Computed values

Os7B3 [P63mc] was studied in r2SCAN meta-GGA, where its surface formation energy of the most favourable termination of the easiest face at the B-rich extreme equals 2.54 J m⁻² and its WF of the most easily formed facet in its most stable termination at the boron-rich chemical potential limit equals 4.98 eV.